Task: estimate the r²SCAN result for anti-K2NiF4-type Ca₄Bi₂O.
Answer: crystallographic density D_x 5.33 g/cm^3, energy relative to the most stable decomposition products -59 meV atom⁻¹ and energy of cohesion 3.98 eV per atom

Q: What does r²SCAN give for Mn2Ga3 in Cmmm?
A: The crystallographic density D_x is 7.20 g/cm^3, the energy relative to the most stable decomposition products is 36 meV atom⁻¹, the energy of cohesion is 3.16 eV per atom and the DOS at E_F is 0.38 per eV per atom.

Task: estimate the r²SCAN result for Sc₇ZrMo₁₂O₄₈ in P1.
Answer: crystallographic density D_x 3.10 g/cm^3, energy relative to the most stable decomposition products 18 meV atom⁻¹, energy of cohesion 6.15 eV per atom and DOS at E_F 0.22 per eV per atom

Task: estimate the r²SCAN result for MnMoN₂ in Pbcm.
Answer: crystallographic density D_x 7.39 g/cm^3, energy relative to the most stable decomposition products 11 meV atom⁻¹ and energy of cohesion 5.24 eV per atom

Task: estimate the r2SCAN+U result for La4MgMo2O12 in P-1.
Answer: crystallographic density D_x 6.17 g/cm^3 and energy relative to the most stable decomposition products 47 meV atom⁻¹

Q: What does r²SCAN give for Ba₃Er₂O₅Cl₂ in I4/mmm?
A: The crystallographic density D_x is 6.25 g/cm^3 and the energy relative to the most stable decomposition products is -5 meV atom⁻¹.

Task: estimate the r²SCAN result for TiPtSi in Pnma.
Answer: crystallographic density D_x 10.17 g/cm^3, energy relative to the most stable decomposition products -128 meV atom⁻¹, energy of cohesion 6.08 eV per atom and DOS at E_F 0.14 per eV per atom

Q: What does r2SCAN+rVV10 give for BiAl2S4 in P4/nnc?
A: The crystallographic density D_x is 3.87 g/cm^3, the energy relative to the most stable decomposition products is -19 meV atom⁻¹ and the energy of cohesion is 4.22 eV per atom.

In experiments on CaCr2O4 (Pnma), the density is 4.87 g/cm³ (β).
Q: What does r²SCAN give for CaCr₂O₄ in Pnma?
A: The crystallographic density D_x is 4.84 g/cm^3, the energy relative to the most stable decomposition products is -67 meV atom⁻¹ and the energy of cohesion is 5.64 eV per atom.

Task: estimate the r²SCAN result for 1T-HfTe₂ in P-3m1.
Answer: crystallographic density D_x 7.38 g/cm^3, energy of cohesion 4.63 eV per atom and DOS at E_F 0.076 per eV per atom

Task: estimate the r²SCAN result for Ru4Ir3 in P63/mmc (no spin).
Answer: crystallographic density D_x 16.86 g/cm^3, energy of cohesion 6.69 eV per atom and DOS at E_F 0.809 per eV per atom

Task: estimate the r2SCAN+U result for ScV2O6 in P1.
Answer: crystallographic density D_x 3.77 g/cm^3 and energy relative to the most stable decomposition products 64 meV atom⁻¹